First-principles data

With r2SCAN meta-GGA, we obtain for ordered YIn0.5Al0.5 (No. 38) a L* of 72, an a* of 2, a CIE b* of 9 and a CIE 1976 a,b chroma of 9.
With r2SCAN meta-GGA, we obtain for SrPd4Ga2 (No. 136) a L* of 81, an a* of 0.00, a CIE b* of 2 and a CIE 1976 a,b chroma of 2.
Calculations on MoRu4Al3 (No. 123) with r2SCAN meta-GGA yield a L* of 78, an a* of -2, a CIE b* of 0.00 and a CIE 1976 a,b chroma of 2.
With r2SCAN meta-GGA, we obtain for ordered FeGe0.5Si0.5 (No. 123) a L* of 77, an a* of 5, a CIE b* of 2 and a CIE 1976 a,b chroma of 5.
Calculations on Hf4AlGe7 (No. 119) with r2SCAN meta-GGA yield a L* of 80, an a* of 0.00, a CIE b* of 2 and a CIE 1976 a,b chroma of 2.
Calculations on ordered Au2In0.5Al0.5 (No. 12) with r2SCAN meta-GGA yield a L* of 85, an a* of 3, a CIE b* of 4 and a CIE 1976 a,b chroma of 5.
Calculations on Ca2Pd5Zn2Ga (No. 127) with r2SCAN meta-GGA yield a L* of 79, an a* of 5, a CIE b* of 3 and a CIE 1976 a,b chroma of 6.
With r2SCAN meta-GGA, we obtain for VMn3Ru4 (No. 47) a L* of 82, an a* of -1, a CIE b* of -1 and a CIE 1976 a,b chroma of 1.
Calculations on TbNiAl (P-62m) with r2SCAN meta-GGA yield a L* of 79, an a* of -3, a CIE b* of 0.00 and a CIE 1976 a,b chroma of 3.
With r2SCAN meta-GGA, we obtain for ScRu3Sn2 (P-3m1) a L* of 74, an a* of 1, a CIE b* of 3 and a CIE 1976 a,b chroma of 3.
Calculations on Ag6InGa8 (No. 148) with r2SCAN meta-GGA yield a L* of 91, an a* of 0.00, a CIE b* of 0.00 and a CIE 1976 a,b chroma of 0.00.
With r2SCAN meta-GGA, we obtain for Mo2MnGaN (No. 123) a L* of 79, an a* of 0.00, a CIE b* of 2 and a CIE 1976 a,b chroma of 2.
Calculations on Zr3NiIrPtAl3 (P-6) with r2SCAN meta-GGA yield a L* of 80, an a* of -4, a CIE b* of 4 and a CIE 1976 a,b chroma of 6.
With r2SCAN meta-GGA, we obtain for Pd7InAs2Te2 (No. 139) a L* of 86, an a* of -2, a CIE b* of 6 and a CIE 1976 a,b chroma of 6.
With r2SCAN meta-GGA, we obtain for AgSbSeS (P4/mmm) a L* of 84, an a* of -7, a CIE b* of 3 and a CIE 1976 a,b chroma of 8.
With r2SCAN meta-GGA, we obtain for Mg3Ru2PdSn3 (No. 189) a L* of 71, an a* of 4, a CIE b* of 1 and a CIE 1976 a,b chroma of 4.
With r2SCAN meta-GGA, we obtain for ScMgPt5Si2 (P4/mmm) a L* of 84, an a* of 1, a CIE b* of 10 and a CIE 1976 a,b chroma of 10.
With r2SCAN meta-GGA, we obtain for PrMgPt (No. 189) a L* of 82, an a* of -6, a CIE b* of 12 and a CIE 1976 a,b chroma of 14.
With r2SCAN meta-GGA, we obtain for BaPd2Zn2 (I4/mmm) a L* of 80, an a* of -4, a CIE b* of 6 and a CIE 1976 a,b chroma of 7.
Calculations on CaNi2Ge2 (I4/mmm) with r2SCAN meta-GGA yield a L* of 68, an a* of 5, a CIE b* of -3 and a CIE 1976 a,b chroma of 6.
With r2SCAN meta-GGA, we obtain for Ni2GaGe2 (No. 59) a L* of 82, an a* of -3, a CIE b* of 5 and a CIE 1976 a,b chroma of 6.
Calculations on HfWB2 (No. 38) with r2SCAN meta-GGA yield a L* of 79, an a* of 0.00, a CIE b* of 8 and a CIE 1976 a,b chroma of 8.
Calculations on NiCu5Au4 (No. 123) with r2SCAN meta-GGA yield a L* of 84, an a* of 1, a CIE b* of 8 and a CIE 1976 a,b chroma of 8.
With r2SCAN meta-GGA, we obtain for Ca2Pd4Zn3 (Cmce) a L* of 81, an a* of 2, a CIE b* of 6 and a CIE 1976 a,b chroma of 6.
With r²SCAN+rVV10, we obtain for Hg2NbF6 (No. 162) a L* of 34, an a* of 4, a CIE b* of -25 and a CIE 1976 a,b chroma of 25.
With r2SCAN meta-GGA, we obtain for CrRh2 (No. 194) a L* of 87, an a* of -1, a CIE b* of 0.00 and a CIE 1976 a,b chroma of 1.
Calculations on Sr2Ni4GeP3 (P4mm) with r2SCAN meta-GGA yield a L* of 73, an a* of 4, a CIE b* of 15 and a CIE 1976 a,b chroma of 15.
With r2SCAN meta-GGA, we obtain for NdMgCu4 (No. 216) a L* of 82, an a* of 2, a CIE b* of 7 and a CIE 1976 a,b chroma of 7.
Calculations on Nb5Te (No. 65) with r2SCAN meta-GGA yield a L* of 80, an a* of 2, a CIE b* of 2 and a CIE 1976 a,b chroma of 3.
With r2SCAN meta-GGA, we obtain for MnPt2Zn (No. 123) a L* of 79, an a* of 2, a CIE b* of 4 and a CIE 1976 a,b chroma of 4.
With r2SCAN meta-GGA, we obtain for TiAuIn (No. 194) a L* of 76, an a* of 0.00, a CIE b* of 4 and a CIE 1976 a,b chroma of 4.
With r2SCAN meta-GGA, we obtain for IrGe (No. 194) a L* of 82, an a* of -1, a CIE b* of 11 and a CIE 1976 a,b chroma of 11.